- P at void site 1 (neighbors: 1 Ti, 3 Ge, 3 Si) in the film of an a-Ti₀.₅₀(Si,Ge)0.50/Si₀.₅Ge₀.₅ contact (wide sample 3): a tunnelling model on r2SCAN (VASP, unrelaxed) decimal logarithm of the specific contact resistivity in ohm cm² -9.06
- boron dopant replacing silicon at site 1 of atomic plane 3 (coordinated by 4 Si) at the interface between silicon and amorphous Zr₀.₅₀Si₀.₅₀, sample 3: a tunnelling model on r2SCAN (VASP, relaxed) decimal logarithm of the specific contact resistivity in ohm cm² -9.22
- substitutional Ga on Si site 3 (2 Ge and 2 Si neighbours) in plane 2 of the a-Ti₀.₅₀(Si,Ge)0.50/Si₀.₅Ge₀.₅ contact (wide sample 6): a tunnelling model on HSE06 with spin–orbit coupling decimal logarithm of the specific contact resistivity in ohm cm² -9.15
- indium dopant replacing silicon at site 4 of atomic plane 2 (coordinated by 4 Si) at the interface between silicon and amorphous Ti₀.₃₃Si₀.₆₇, sample 4: a tunnelling model on r2SCAN (VASP, relaxed, spin orbit: False) decimal logarithm of the specific contact resistivity in ohm cm² -9.32
- boron dopant replacing silicon at site 2 of atomic plane 3 (coordinated by 4 Si) at the interface between silicon and amorphous Ti₀.₅₀Si₀.₅₀, sample 10: a tunnelling model on r2SCAN (VASP, relaxed) decimal logarithm of the specific contact resistivity in ohm cm² -9.21
- Al for Si in the film (site 11, with 7 Ti and 3 Si as neighbours) at a contact of amorphous Ti0.50(Si,Ge)0.50 on Si0.5Ge0.5, wide sample 3: a tunnelling model on r2SCAN (our DFT code, on VASP's structure) decimal logarithm of the specific contact resistivity in ohm cm² -9.06
- selenium dopant replacing silicon at site 1 of atomic plane 2 (coordinated by 4 Si) at the interface between silicon and amorphous Ti₀.₅₀Si₀.₅₀, sample 19: a tunnelling model on HSE06 with spin–orbit coupling decimal logarithm of the specific contact resistivity in ohm cm² -9.27
- sample 1 of silicon contacted by amorphous Hf₀.₅₀Si₀.₅₀ with the Si atom at site 4 of plane 2 (adjacent to 1 Hf and 4 Si) replaced by B: a tunnelling model on r2SCAN (VASP, relaxed, spin orbit: False) decimal logarithm of the specific contact resistivity in ohm cm² -9.13
- sample 16 of the junction between amorphous Ti₀.₅₀(Si,Ge)0.50 and the underlying Si₀.₅Ge₀.₅ with one B atom in an interstice of the film (site 3, coordination shell of 3 Ti, 4 Ge and 1 Si): a tunnelling model on HSE06 with spin–orbit coupling decimal logarithm of the specific contact resistivity in ohm cm² -9.15
- P in a void of the film (site 1, with 3 Ti and 3 Si as neighbours) at a contact of amorphous Ti0.50Si0.50 on Si, sample 23: a tunnelling model on HSE06 with spin–orbit coupling decimal logarithm of the specific contact resistivity in ohm cm² -8.96
- As for Ge in the film (site 1, with 3 Ti, 1 Ge and 1 Si as neighbours) at a contact of amorphous Ti0.50(Si,Ge)0.50 on Si0.5Ge0.5, sample 16: a tunnelling model on r2SCAN (VASP, relaxed) decimal logarithm of the specific contact resistivity in ohm cm² -8.63
- sample 4 of silicon contacted by amorphous Hf₀.₅₀Si₀.₅₀ with the Si atom at site 1 of plane 1 (adjacent to 1 Hf and 4 Si) replaced by In: a tunnelling model on r2SCAN (VASP, relaxed, spin orbit: False) decimal logarithm of the specific contact resistivity in ohm cm² -8.71
- Se for Si in plane 1 (site 1, with 4 Si as neighbours) at a contact of amorphous Pt0.50Si0.50 on Si, sample 1: a tunnelling model on HSE06 (VASP, unrelaxed) decimal logarithm of the specific contact resistivity in ohm cm² -9.25
- Sn for Si in plane 2 (site 4, with 3 Ti and 3 Si as neighbours) at a contact of amorphous Ti0.50Si0.50 on Si, sample 16: a tunnelling model on r2SCAN (VASP, relaxed) decimal logarithm of the specific contact resistivity in ohm cm² -9.11